| crystal | space group | theory | remark | energy relative to the composition-weighted average of Mg2TaPd9 and Cd2TaPd9 in their P4/mmm forms [meV per atom] |
|---|---|---|---|---|
| intermetallic MgCd3Ta2Pd18 | I4mm | r2SCAN+D3(BJ)-ATM | doubtful: it includes the strain energy of another functional's geometry | 0.787 |
| intermetallic MgCdTaPd9 | I4/mmm | r2SCAN+D3(BJ)-ATM | doubtful: it includes the strain energy of another functional's geometry | 2.822 |